Within PBE0-D3(BJ)/SMD//B3LYP-D4, the reaction of H₂O₂ with GeH(OH)(SiH₃)₂ in water to give H₂O and Ge(OH)₂(SiH₃)₂ (1 mol dm⁻³ in pure water, undissociated forms, no explicit solvent) (remark: checked against only a few measurements) is found to have a ΔG of reaction (25 °C) of -366.6 kJ/mol.
Within LC-ωPBE-D3(BJ)/SMD//B3LYP-D4, the reaction of H₂O₂ with Ge(GeH₃)₄ in water to give H₂O and Ge(GeH₃)₃(OGeH₃) (1 mol dm⁻³ in pure water, undissociated forms, no explicit solvent) (remark: checked against only a few measurements) is found to have a ΔG of reaction (25 °C) of -325.6 kJ/mol.
Within DLPNO-CCSD(T)/CBS//B3LYP-D4 plus ωB97M-V/SMD solvation, the aqueous reaction H2O2 + Ge(OH)3(GeH3) → H2O + Ge(OH)3(OGeH3) (undissociated molecules at 1 mol/L in pure water, no explicit solvent) (remark: checked against only a few measurements) is found to have a ΔG of reaction (25 °C) of -372.7 kJ/mol.
the reaction of Si(CH₃)₃(OSiF₃) with H₂O in water to give Si(OH)(CH₃)₃ and SiF₃(OH) (1 mol dm⁻³ in pure water, undissociated forms, no explicit solvent) was studied in r2SCAN-D4/SMD//B3LYP-D4 (remark: checked against only a few measurements), where its ΔG of reaction (25 °C) equals 11.1 kJ/mol.
the reaction of CH₃C(O)OOH with GeF(GeH₃)₃ in water to give CH₃COOH and GeF(GeH₃)₂(OGeH₃) (1 mol dm⁻³ in pure water, undissociated forms, no explicit solvent) was studied in r2SCAN-D4/SMD//B3LYP-D4 (remark: checked against only a few measurements), where its ΔG of reaction (25 °C) equals -354.0 kJ/mol.
the reaction of HCl with Si(OH)₂(SiH₃)₂ in water to give SiCl(OH)₂(SiH₃) and SiH₄ (1 mol dm⁻³ in pure water, undissociated forms, no explicit solvent) was studied in DLPNO-CCSD(T)/CBS//B3LYP-D4 plus ωB97M-V/SMD solvation (remark: checked against only a few measurements), where its ΔG of reaction (25 °C) equals -119.1 kJ/mol.
the reaction of HCl with Al(OH)₂(SbH₂)(H₂O) in water to give AlCl(OH)₂(H₂O) and SbH₃ (1 mol dm⁻³ in pure water, undissociated forms, no explicit solvent) was studied in ωB97M-V/SMD//B3LYP-D4 (remark: checked against only a few measurements), where its ΔG of reaction (25 °C) equals -124.6 kJ/mol and its ΔE_rxn (electronic) equals -121.9 kJ/mol.
Within r2SCAN-D4/SMD//B3LYP-D4, the aqueous H₂O + Zr(OH)₃(NHZr(OH)₃) reaction that gives Zr(OH)₃(NH₂) + Zr(OH)₄ (1 mol dm⁻³ in pure water, undissociated forms, no explicit solvent) (remark: checked against only a few measurements) is found to have a ΔG of reaction (25 °C) of -73.9 kJ/mol.